DFT results

## OH/NH-terminated β-Si3N4(0001) (6.0/6.0 per nm²) after swapping 0.7 OH per nm² for Br, 1.50 nm² cell
r2SCAN+rVV10 results
remark: from a provisional projection; the starting surface has a lower form
mean Br-Si ICOHP (added Br bonded to 1 Si): -6.46 eV
mean Br-Si bond order ICOBI (added Br bonded to 1 Si): 0.84

## initially bare 4H-SiC(11-20), after adsorbing 0.9 HBr per nm², 1.07 nm² cell
r2SCAN+rVV10 results
remark: from a provisional projection
mean Br-Si ICOHP (added Br bonded to 1 Si): -6.54 eV
mean Br-Si bond order ICOBI (added Br bonded to 1 Si): 0.88